First-principles data

- ScTi2 in Cmcm: r²SCAN largest spin moment within a sphere 0.95 μB